Simulation summary

Crystal; Symmetry; Theory; Remark; Relative energy vs. P-1 ordering [meV/atom]
strontium calcium silver oxide SrCaAg2O4; C2/c, monoclinic; hybrid DFT (HSE06); -; 2.329
S3 Se1 Sn2; Pm, monoclinic; r²SCAN+rVV10; doubtful: it includes the strain energy of another functional's geometry; 2.001